Simulation summary

Compound, System, Theory, Remark, Surface deformation energy [eV], Adsorbate distortion energy [eV], Interaction energy between the deformed adsorbate and the deformed surface [eV], Change in nonlocal dispersion energy on adsorption [eV]
RuCp2 adsorbed on amorphous SiO2 with 2.1 OSiMe3 and 2.1 OH per nm², 0.69 intact molecules per nm², r2SCAN+rVV10, "distant slab atoms move, so it may depend on the cell's size; one small patch, and a learned potential made the glass; the surface is metastable, as it has a lower form", 0.20, 0.02, -1.11, -0.62